Formula	Symmetry	Functional	Result
DyMgAg	P-62m	r²SCAN	unscreened plasma energy of free electrons 3.75 eV; least unscreened plasma energy over polarisations 3.04 eV; lowest plasmon 11.79 eV; plasmonic quality −ε1/ε2 at 633 nm 0.69; sunlight absorbed by an opaque piece 33 %; daylight through a 10 nm film 31 %
K2ZnGe2O6	C2221	r²SCAN	electrons per atom (filled shells, K 3p) 6.0; band centre from the valence band top (filled shells, K 3p) -11.57 eV; electrons per atom (filled shells, Zn 3d) 9.9; band centre from the valence band top (filled shells, Zn 3d) -3.70 eV; electrons per atom (filled shells, Ge 4s) 0.5; band centre from the valence band top (filled shells, Ge 4s) -6.97 eV
In2Se2S	C2/m	r2SCAN+rVV10 shifted to the HSE06 gap	refractive index at long wavelengths 2.64; electronic permittivity 6.98; refractive index at 589 nm 2.97; birefringence at long wavelengths 0.182; birefringence at 589 nm 0.149; onset of direct absorption at 1 per μm 2.20 eV
Cs3AuS	Pnma	r2SCAN+rVV10	mean Bader charge (Cs) 0.75 e; mean Bader charge (Au) -0.80 e; mean Bader charge (S) -1.45 e
Ca2BiIrO8	Cmmm	r²SCAN	field gradient Vzz (Ca) -1.22 ×10²¹ V/m²; field gradient's asymmetry (Ca) 0.77; quadrupole coupling size (Ca) 1.21 MHz; highest NQR line (Ca) 0.243 MHz; field gradient Vzz (Bi) 57.1 ×10²¹ V/m²; field gradient's asymmetry (Bi) 0.94
YCuSb2	P4/nmm	r²SCAN	interband ε2 (3 eV) 19; interband ε2 (5 eV) 8.4
Tm2Zn17	R-3m	r²SCAN	elastic constant (C11) 183 GPa; elastic constant (C12) 60.2 GPa; elastic constant (C13) 50.0 GPa; elastic constant (C33) 193 GPa; elastic constant (C44) 60.5 GPa; elastic constant (C14) -3.0 GPa
Ti3NS3	P21/m	r²SCAN	field gradient Vzz (N) -0.36 ×10²¹ V/m²; field gradient's asymmetry (N) 0.97; quadrupole coupling size (N) 0.176 MHz; highest NQR line (N) 0.174 MHz
ThMn12-type YCo12	-	r²SCAN	field gradient Vzz (Y) -0.69 ×10²¹ V/m²; field gradient's asymmetry (Y) 0.00
VPd6Pt2	Fmmm	r²SCAN	permittivity at 633 nm (ε1) -24; permittivity at 633 nm (ε2) 31
BaSrNBr	R3m	r2SCAN+rVV10	electron density of states mass 1.6 m_e; effective density of conduction states at 300 K 5e+19 per cm³; distance to the next conduction band 1.63 eV; hole mass 10 m_e; hole density of states mass 27 m_e; effective density of valence states at 300 K 3.5e+21 per cm³
τ-Ti3Ni20B6	-	r²SCAN	colour CIELAB (L*) 81; colour CIELAB (a*) 3; colour CIELAB (b*) 1; colour CIELAB (C*) 3
Y3Mg3Ir2Pt	P-62m	r²SCAN	nearest neighbours (Mg–Pt) 2.70 Å; nearest neighbours (Mg–Ir) 2.80 Å; nearest neighbours (Y–Ir) 2.98 Å
Au2PdSn	F-43m	r²SCAN	reflectance (450 nm) 54 %; reflectance (550 nm) 53 %; reflectance (633 nm) 49 %; reflectance (650 nm) 49 %
titanite-type CaAlSiO4F	-	r²SCAN	hole mass (at 12° from the normal to the bc plane) 2.1 m_e; hole mass (along b) 5.6 m_e; hole mass (at 12° from c) 7.6 m_e
InAlO3	P63/mmc	r²SCAN	electrons per atom (filled shells, O 2p) 5.1; band centre from the valence band top (filled shells, O 2p) -2.59 eV
Sr2NiV11O22	Pm	r2SCAN+U	theoretical band gap 0.36 eV
Sr2Fe3O3S2	Pbam	r²SCAN	hole mass (along a) 18 m_e; hole mass (along c) 19 m_e; hole mass (along b) 39 m_e
MgPd8In2	C2/m	r²SCAN	plasma frequency 4.51 eV; rms Fermi velocity 5.87 ×10⁵ m/s; resistivity times mean free path 15.4 ×10⁻¹⁶ Ω m²; lowest plasma frequency 4.12 eV; highest plasma frequency 5.03 eV; resistivity times mean free path along best axis 13.1 ×10⁻¹⁶ Ω m²
Au2P7	C2/m	r²SCAN	theoretical band gap 0.67 eV
CaNi2GeP	I4mm	r²SCAN	electrons per atom (filled shells, P 3p) 4.0; band centre from the Fermi level (filled shells, P 3p) -4.50 eV
K2Mg3F8	C2/m	HSE06	theoretical band gap 8.71 eV
rhombohedral cobalt hexafluorozirconate	R-3	r2SCAN+U	shear modulus 21.0 GPa; Young's modulus 38.2 GPa; Poisson ratio -0.09; density 3.64 g/cm³; hydrostatic bulk modulus 7.1 GPa; universal anisotropy index 5.0
AgMnSnTe3	P21/m	r2SCAN+rVV10	net magnetic moment 0.67 μB/atom